Ca5Pd6Ag [Immm] was studied in DFT-r2SCAN, where its reflectance trough wavelength equals 460 nm and its reflectivity at the bottom of the spectral dip equals 38 %. Within DFT-r2SCAN, LaMg11Pd [C2/m] is found to have a reflectance trough wavelength of 460 nm and a reflectivity at the bottom of the spectral dip of 67 %. Within DFT-r2SCAN, Mg4Zn2In5 [P2/m] is found to have a reflectance trough wavelength of 480 nm and a reflectivity at the bottom of the spectral dip of 81 %. Within DFT-r2SCAN, Y2Ir3CuP4 [P-4m2] is found to have a reflectance trough wavelength of 540 nm and a reflectivity at the bottom of the spectral dip of 35 %.